Simulation summary

crystal	system	functional	remark	result
loss of one F atom from adsorbed RuF₃ to the Ru(0001) surface, leaving RuF₂* and F*	-	RPBE//rev-vdW-DF2	this method puts whole depositions too far uphill	ΔE of reaction with adsorbates at infinite separation -0.04 eV
heavily tin-doped 4H-SiC (P6_3mc) with 1.56% carbon-site substitution (7.6×10²⁰ cm⁻³)	periodic array of neutral dopants, site beside 4 Si (hexagonal), at the undoped r2SCAN lattice, site symmetry 3m, no spin-orbit coupling	LAK on r2SCAN geometries	not checked against measurements; another form is close in energy, and other methods may prefer it	M<sub>rms</sub>·V<sub>cell</sub> for dopant scattering of electrons (q = 1.18 Å⁻¹, states 0.00 eV from E<sub>c</sub>) 120 eV Å³
monoclinic (P21/c) HfO2 with Lu on 18.8% of the cation sites and compensating vacancies on 4.69% of the O sites	stress-free, one quasi-random Hf26Lu6O61 cell	r2SCAN+rVV10	-	mean Born dynamical charge of Lu 3.79 e; mean Born dynamical charge of Hf 5.03 e; mean Born dynamical charge of O -2.52 e
low-density a-InGaZnO<sub>4</sub> model with ρ = 5.53 g·cm⁻³	Zn atom (bonded to 3 O and 1 H; to 4 O without the defect; 1.55 Å from the defect) at an O vacancy holding one H (charge +1; as H on metal; the missing O was bonded to 1 In and 2 Zn; nearest metals Zn at 1.5 Å, Zn at 1.6 Å, In at 2.5 Å, Ga at 2.9 Å and Zn at 3.4 Å)	r²SCAN	not checked against measurements; a learned potential made the glass; without the cell's charged background, about 0.2 eV higher per unit of positive charge; with the core hole its sign may differ	Zn 1s binding energy shift without final-state effects, relative to the Zn average in the defect-free film 0.28 eV; ΔE<sub>B</sub>(Zn 1s, initial state) with respect to the same site in the defect-free cell 0.29 eV